First-principles data

compound; space group; case; method; remark; result
NaGdGe2O6; C2/c; -; HSE06; -; calculated minimum direct band gap 5.35 eV
SrMgPt2Al2; P-3m1; -; r²SCAN; -; "position of the reflectivity dip 450 nm; reflectivity at the dip wavelength 32 %"
Er2Mo3O10(SeO3)2·H2O; P21/m; -; r²SCAN; 4f levels left out; "hull distance 0.0 meV per atom; mass density 5.23 g/cm3"
U3NiRu2Al3; P-62m; Mössbauer hyperfine parameters of 99Ru; r²SCAN; -; "Ru IS vs. Ru metal 0.23 mm/s; quadrupolar coupling constant at the Ru nucleus 1.11 mm/s; principal component of the electric field gradient at the ruthenium site 14.3 ×10²¹ V/m²; ruthenium electric field gradient (EFG) asymmetry parameter 0.31"
LaSbO3; P21/m; -; r2SCAN+rVV10; -; "average QTAIM atomic volume of La 18.7 Å3; average QTAIM atomic volume of Sb 18.0 Å3; average QTAIM atomic volume of O 13.8 Å3"
double perovskite strontium iron tungstate; -; -; r2SCAN+U shifted to the HSE06 gap; -; "refractive index n (λ → ∞) 2.20; electronic contribution to the dielectric constant 4.86; n(589 nm) 2.43; Δn(λ → ∞) 0.068; 589 nm birefringence 0.238; lowest photon energy with direct absorption coefficient α_dir ≥ 1 μm⁻¹ 2.15 eV"
Sc6InGa; P4/mmm; -; r²SCAN; -; "CIELAB lightness L* 78; CIELAB a* (+ red, − green) 2; CIE 1976 b* coordinate 18; chroma C* 18"
VNi6Pt2; C2/m; -; r²SCAN; -; "magnetic moment at the V site -0.47 Bohr magnetons; magnetic moment at the Pt site 0.15 Bohr magnetons"
Sr3Pd2Zn2P4; P-3m1; -; r²SCAN; -; "distance between the nearest palladium and phosphorus atoms 2.38 Å; distance between the nearest zinc and phosphorus atoms 2.47 Å; distance between the nearest strontium and phosphorus atoms 3.08 Å; distance between the nearest strontium and palladium atoms 3.26 Å"
bismuth(III) selenide (Bi2Se3); P21/m; -; r2SCAN shifted to the HSE06 gap + SOC; -; "calculated absorption threshold measured from the band-gap energy 0.19 eV; lowest photon energy with direct absorption coefficient α_dir ≥ 10 μm⁻¹ 1.34 eV; direct-transition absorption coefficient α(589 nm) 40 per μm; η_max of an ideal 0.5 μm thick solar cell (direct transitions only) 18.7 %"
Mn2VGe; Fm-3m; -; r²SCAN; -; "real permittivity ε′ at 633 nm 7.7; imaginary dielectric function ε2(633 nm) 28"
Cu3SnS4; P-43m; -; r²SCAN; -; average volume per atom 19.2 Å^3/atom
Y2PtTe; R-3m; -; r2SCAN+rVV10; -; "imaginary part of the interband dielectric function at 0.5 eV 41; imaginary part of the interband dielectric function at 0.75 eV 26; imaginary part of the interband dielectric function at 1 eV 14; imaginary part of the interband dielectric function at 1.25 eV 16; imaginary part of the interband dielectric function at 1.5 eV 15; imaginary part of the interband dielectric function at 2 eV 4.0"
Tl2VBr5; Cmcm; -; r2SCAN+U+rVV10; -; "conduction-band effective mass along a 20 m₀; effective electron mass in the b direction 21 m₀; me*[001] 25 m₀"
ScMgRhIn3; Pmma; -; r²SCAN; -; "principal component of the electric field gradient at the scandium site -3.10 ×10²¹ V/m²; scandium electric field gradient (EFG) asymmetry parameter 0.65; magnitude of the Sc quadrupole coupling constant 16.5 MHz; highest-frequency Sc NQR line 3.37 MHz; principal component of the electric field gradient at the magnesium site -3.10 ×10²¹ V/m²; magnesium electric field gradient (EFG) asymmetry parameter 0.09"
CoGa2IrO8; Cmmm; -; r2SCAN+U; -; "Co 3d electron count per atom (filled states) 6.9; occupied Co 3d band centre relative to EF -3.96 eV; Ga 4s electron count per atom (filled states) 0.5; occupied Ga 4s band centre relative to EF -6.70 eV; Ga 4p electron count per atom (filled states) 0.7; occupied Ga 4p band centre relative to EF -4.79 eV"